Calculated properties

1. interface-adjacent As vacancy in the Al$_{2}$O$_{3}$/In$_{0.5}$Ga$_{0.5}$As(001) heterostructure with a cation-terminated In$_{0.5}$Ga$_{0.5}$As surface, 2.0 Å into the In$_{0.5}$Ga$_{0.5}$As from interface 1, the upper cation-terminated (001) face of In$_{0.5}$Ga$_{0.5}$As against Al$_{2}$O$_{3}$, site bonded to 2 Ga + 2 In: TASK (remark: one site in one model; includes a wider rearrangement of the stack; the same calculation in HSE06 missed its lab check) effective correlation energy U_eff at charge state +2 -1.15 eV, effective correlation energy U_eff at charge state +1 1.85 eV, effective correlation energy U_eff at charge state 0 -0.01 eV, effective correlation energy U_eff at charge state -1 1.46 eV
2. O interstitial in amorphous InGaZnO$_{4}$ (cooling rate 270 K/ps), site hosting a peroxide (O–O) dimer at q = 0, O neighbours In at 2.15, 2.21 Å and Zn at 2.36 Å, partner O neighbours Zn at 1.99, 2.12 Å: HSE06 (relaxed in HSE06) (remark: a learned potential made the glass; not checked against measurements, and a related check on crystals missed; one site in one model; a lower form of another sort isn't counted) effective correlation energy U_eff -0.97 eV